Crystal & Space group & Functional & Computed band gap including spin-orbit coupling [eV] & Mass per unit volume [g cm⁻³] & Formation energy ΔEcp relative to the most competing phases [meV per atom] \\
\hline
Cu15Zn8InSi8Te16S16 & P1 & r²SCANh & 1.26 & 5.09 & 81 \\